monoclinic CaZnAsO4F (space group C2/c) by r2SCAN + spin-orbit coupling -> VB spin splitting 0.00 meV, linear spin-splitting coefficient for holes 0.00 eV Å, conduction-band spin splitting Δ_c 0.00 meV, coefficient α of the linear-in-k spin splitting in the conduction band 0.00 eV Å
tetragonal C24H20BNa (space group I-42m) by r2SCAN + spin-orbit coupling -> VB spin splitting 0.00 meV, conduction-band spin splitting Δ_c 0.00 meV
orthorhombic potassium copper bromide (K2CuBr3) (space group Pnma) by r2SCAN + spin-orbit coupling -> VB spin splitting 0.00 meV, linear spin-splitting coefficient for holes 0.00 eV Å, conduction-band spin splitting Δ_c 0.00 meV, coefficient α of the linear-in-k spin splitting in the conduction band 0.00 eV Å
C18H18Cl2O (space group P-1) by r2SCAN + spin-orbit coupling -> VB spin splitting 0.00 meV, linear spin-splitting coefficient for holes 0.00 eV Å, conduction-band spin splitting Δ_c 0.00 meV, coefficient α of the linear-in-k spin splitting in the conduction band 0.00 eV Å
orthorhombic yttrium tantalum oxide (Y3TaO7) (space group Cmcm) by r2SCAN + spin-orbit coupling -> VB spin splitting 0.00 meV, linear spin-splitting coefficient for holes 0.00 eV Å, conduction-band spin splitting Δ_c 0.00 meV, coefficient α of the linear-in-k spin splitting in the conduction band 0.00 eV Å
Bi2CuSbS5 (space group Cmc21) by r2SCAN + spin-orbit coupling -> VB spin splitting 0.00 meV, linear spin-splitting coefficient for holes 0.20 eV Å, conduction-band spin splitting Δ_c 200 meV, coefficient α of the linear-in-k spin splitting in the conduction band 1.1 eV Å
rhombohedral ordered Sr0.75Ca0.25Br2 (space group R-3m) by r2SCAN + spin-orbit coupling -> VB spin splitting 0.00 meV, linear spin-splitting coefficient for holes 0.00 eV Å, conduction-band spin splitting Δ_c 0.00 meV, coefficient α of the linear-in-k spin splitting in the conduction band 0.00 eV Å
monoclinic CH3OSCl (space group P21/c) by r2SCAN + spin-orbit coupling -> VB spin splitting 0.00 meV, linear spin-splitting coefficient for holes 0.00 eV Å, conduction-band spin splitting Δ_c 0.00 meV, coefficient α of the linear-in-k spin splitting in the conduction band 0.00 eV Å
rhombohedral KIO3 (space group R3) by r2SCAN + spin-orbit coupling -> VB spin splitting 47 meV, linear spin-splitting coefficient for holes 0.34 eV Å, conduction-band spin splitting Δ_c 56 meV, coefficient α of the linear-in-k spin splitting in the conduction band 0.68 eV Å
monoclinic gold scandium tin telluride (AuScSnTe3) (space group P21/m) by r2SCAN + spin-orbit coupling -> VB spin splitting 0.00 meV, linear spin-splitting coefficient for holes 0.00 eV Å, conduction-band spin splitting Δ_c 0.00 meV, coefficient α of the linear-in-k spin splitting in the conduction band 0.00 eV Å
tetragonal lithium magnesium aluminum hydride (LiMgAlH6) (space group P42nm) by r2SCAN + spin-orbit coupling -> VB spin splitting 0.00 meV, conduction-band spin splitting Δ_c 0.00 meV
tetragonal Hf2Pd2InBi intermetallic (space group I-42d) by r2SCAN + spin-orbit coupling -> VB spin splitting 36 meV, linear spin-splitting coefficient for holes 0.14 eV Å, conduction-band spin splitting Δ_c 12 meV, coefficient α of the linear-in-k spin splitting in the conduction band 0.29 eV Å
triclinic yttrium palladium oxide (Y4PdO7) (space group P-1) by r2SCAN + spin-orbit coupling -> VB spin splitting 0.00 meV, linear spin-splitting coefficient for holes 0.00 eV Å, conduction-band spin splitting Δ_c 0.00 meV, coefficient α of the linear-in-k spin splitting in the conduction band 0.00 eV Å
C5H9O4PS (space group Pna21) by r2SCAN + spin-orbit coupling -> VB spin splitting 0.00 meV, conduction-band spin splitting Δ_c 0.00 meV
monoclinic RbCrUO6(OH)·H2O (space group P21/c) by r2SCAN + spin-orbit coupling -> VB spin splitting 0.00 meV, linear spin-splitting coefficient for holes 0.00 eV Å, conduction-band spin splitting Δ_c 0.00 meV, coefficient α of the linear-in-k spin splitting in the conduction band 0.00 eV Å
monoclinic RbCsSiOSeS (space group C2/m) by r2SCAN + spin-orbit coupling -> VB spin splitting 0.00 meV, linear spin-splitting coefficient for holes 0.00 eV Å, conduction-band spin splitting Δ_c 0.00 meV, coefficient α of the linear-in-k spin splitting in the conduction band 0.00 eV Å